In2GaAlS6 [P-6m2, hexagonal], at 4 GPa; DFT (PBEsol); change in volume: -4.274 %
Ti3Ta2Nb2N7 [R3m, rhombohedral], at 12 GPa; DFT (PBE); change in volume: -3.660 %